Calculations on the (1 1 1) surface plane of Ag₂CuVTe₄ (space group P-42m, #111) (top layer Ag₂Cu, then 3 Te) with r²SCAN+rVV10 yield an electron work function of 5.7 eV.
Calculations on the (0 0 1) surface plane of PdAuSe₄ (space group P2/m, #10) (top layer Se, then Pd) with DFT-r2SCAN yield an electron work function of 5.2 eV.
With DFT-r2SCAN, we obtain for the (1 0 0) surface plane of MnIr₂ (space group Cm, #8) (top layer Ir, then Mn) an electron work function of 4.9 eV.
Calculations on the (10-11) surface of HfTiN2 (space group R-3m) (ending in N over Ti) with DFT-r2SCAN yield an electron work function of 4.3 eV.